Calculated properties

compound, symmetry, case, theory, defect formation energy at the valence band maximum (q = +1) [eV], defect formation energy at the valence band maximum (q = 0) [eV], defect formation energy at the valence band maximum (q = -1) [eV]
IrSbTe, P213, "interstitial H, in the growth that favours it most", r2SCAN with HSE06 band edges, 0.52, 1.75, 3.10